Computed values

| Formula | Symmetry | System | Functional | Remark | Result |
|---|---|---|---|---|---|
| Sc2Br4ICl | Cm | - | rVV10 | without LO-TO splitting | highest optical phonon frequency at Γ 295 cm⁻¹ |
| Cd3Ca | Pm-3m | - | HSE06 | - | volume 25.5 Å^3/atom |
| Al7P3AsSb3 | R3m | - | PET-MAD-S 1.6+D3(BJ) (machine-learned potential) | - | ΔE_f -0.41 eV/atom |
| Ti2S3 | R-3m | - | rVV10 | doubtful: it relaxed to a cell whose proportions differ from the given one's by over 8% | ΔE_f -1.43 eV/atom |
| Pd3Pt2 | I4/mmm | (110) plane strained biaxially by +0.5% | EAM (force field) | without LO-TO splitting | highest optical phonon frequency at Γ 194 cm⁻¹ |
| Hf2ScN | P63/mmc | -1.2% uniaxial strain along [11-20] | HSE06 | - | volume 17.6 Å^3/atom |
| Al3BN2P2 | P-4m2 | external pressure of 4 GPa | PET-OMAD-S+D3(BJ) (machine-learned potential) | - | mean phonon thermal conductivity κ_ph at a temperature of 300 K 112.7 W/(m K); 300 K lattice thermal conductivity (LTC) transverse to the c axis 127.9 W/(m K); κ_L along the c axis at 300 K 82.41 W/(m K); lattice thermal conductivity (κ_xx + κ_yy + κ_zz)/3 at 300 K with one isotope per element 113.7 W/(m K) |
| Al3AgTi | P3m1 | - | PET-MAD-S 1.6 (machine-learned potential) | without LO-TO splitting | highest optical phonon frequency at Γ 354 cm⁻¹ |